According to r2SCAN+D3(BJ)-ATM, a Zr dopant on a Sc site in KNa₂ScBr₆ in No. 146 (1 in 4) has a net spin moment of the cell of 1 μB and a largest spin moment on one atom of 0.705 μB. According to PET-MAD-S 1.6 (machine-learned potential), the (001) surface plane of Sc₃Au₂Ga₄ in No. 12 (21.9 Å film) has a surface energy of 1.25 J/m². At the r2SCAN meta-GGA level, InAl₂NAs₂ in No. 8 shows a shortest distance between two atoms of 1.888 Å. According to r2SCAN+SOC, a neutral Se vacancy (next to 2 Bi, 2 Se and 3 Sr) in SrAuBiSe3 in P21/m (24-atom cell, from the pure elements) (remark: doubtful: it includes the strain energy of another functional's geometry) has a formation energy of 1.70 eV. According to optB88-vdW, a neutral La vacancy defect in cubic Laves phase lanthanum dialuminide (24-atom cell) has a density of states within about 0.4 eV of the Fermi level of 0.570 states/eV per atom. At the r2SCAN meta-GGA level, a neutral Zn-on-Ga antisite defect (site 3 of 3) in Ba₂ZnGa₄Ge₃ in No. 115 (30-atom cell) shows a density of states within about 0.4 eV of the Fermi level of 0.282 states/eV per atom. At the r2SCAN+SOC level, the (010) surface plane of Cs₂Al₂P₂S in No. 12 (7.9 Å film) shows an electron affinity of 1.89 eV. At the r2SCAN meta-GGA level, CuAg3Zn2Si2S8 in C2 shows a hole mass (harmonic mean over directions) of 1.005 m_e and an energy of mixing from Cu2ZnSiS4 and Ag2ZnSiS4 in the I-4 structure of 5.276 meV/atom. At the HSE06 hybrid DFT level, the (110) surface plane of MgRuGa in No. 107 (11.2 Å film) shows a theoretical band gap of 0.00 eV. At the DFT-LDA level, Cd2HgS2Te in I-4m2 (remark: doubtful: it includes the strain energy of another functional's geometry) shows a formation energy of -0.38 eV per atom. At the HSE06+D3(BJ) level, HfZrVTe4Se2 in P1 shows a theoretical band gap of 0.00 eV. According to r2SCAN meta-GGA, Ga substituting for Ge (next to 1 Ge and 3 Si) in SnGeSi4 in P3m1 (1 in 6) has a lattice constant a of 3.987 Å, a lattice constant c of 19.83 Å, a mean distance from the doped site to its 4 nearest neighbours of 2.415 Å and a change in volume per atom of -0.132 %. According to HSE06 hybrid DFT, a Ge dopant on a Ga site (site 4 of 4) in ordered Ga₀.₇Al₀.₃ in No. 2 (1 in 28) (remark: doubtful: it includes the strain energy of another functional's geometry) has a substitution energy of 0.30 eV. According to HSE06 hybrid DFT, a C dopant on a N site (site 6 of 8) in ordered Ga₀.₈₇₅Al₀.₁₂₅N in No. 156 (4.17% C) (remark: doubtful) has a theoretical widest gap near the Fermi level of 2.834 eV. At the r2SCAN meta-GGA level, a S dopant on a Se site (4-fold site) in Co₄GaSe₈ in No. 119 (1 in 16) shows a substitution energy of -0.26 eV. According to DFT (PBEsol), the (112̄0) surface plane of NiAs-type scandium monotelluride in No. 194 (14.1 Å film) has a work function of 3.41 eV. According to r2SCAN meta-GGA, a Sr dopant on a Ba site in Ba₂Au₄AgZn₃ in No. 21 (1 in 6) has a lattice constant a of 6.644 Å, a lattice constant b of 6.711 Å, a lattice constant c of 10.28 Å, a mean distance from the doped site to its 18 nearest neighbours of 3.542 Å and a change in volume per atom of -0.994 %. At the SG4 level, a Sb dopant on a Ni site in O1-nickel(IV) oxide in No. 164 (1 in 9) shows a theoretical widest gap near the Fermi level of 0.802 eV and a theoretical gap between filled and empty levels of 0.000 eV. At the r2SCAN+D3(BJ) level, ordered BiSbS₁.₅Te₁.₅ in No. 6 shows a hole mass (harmonic mean over directions) of 0.215 m_e. According to HSE06 hybrid DFT, the (101̄0) surface plane of TiCu₂Al in No. 194 (3.5 Å film) (remark: doubtful: it includes the strain energy of another functional's geometry) has a surface energy of 2.12 J/m². At the TASK level, the (112̄0) surface plane of CdInSbSe in No. 160 (13.4 Å film) shows an ionization potential of 5.12 eV. According to DFT (PBEsol), a neutral As vacancy (next to 2 Nb, 3 P and 1 Ta) in Ta2Nb2As5P3 in Cm (36-atom cell, from the pure elements) (remark: doubtful: it includes the strain energy of another functional's geometry) has a formation energy of 3.08 eV. At the DFT-LDA level, the (100) surface plane of CaAgCuSi₂ in No. 119 (8.2 Å film) (remark: doubtful: it includes the strain energy of another functional's geometry) shows a surface energy of 1.29 J/m². At the r2SCAN+rVV10 level, a sheet of cobalt trichloride in No. 12 (3 layers) (remark: doubtful) shows a hole mass (harmonic mean over directions) of 2.828 m_e.